{"formula": "beryllium sulphide", "sg": "P3̄m1", "xc": "PBEsol on HSE06 bands + SOC", "remark": "doubtful", "μ_e,∥c (300 K) [cm²/(V s)]": 17.78}
{"formula": "MgCdSeTe", "sg": "R3m", "case": "under an applied pressure of 1 GPa", "xc": "PBEsol on HSE06 bands + SOC", "μ_e,∥c (300 K) [cm²/(V s)]": 487.9, "direction-averaged hole drift mobility at 300 K [cm²/(V s)]": 91.72, "in-plane (ab) hole mobility at 300 K [cm²/(V s)]": 131.9, "μ_h (∥ c, 300 K) [cm²/(V s)]": 11.33}